Calculated properties

Calculations on InAuSn [F-43m] with PBEsol yield a bulk elastic modulus of 75 GPa.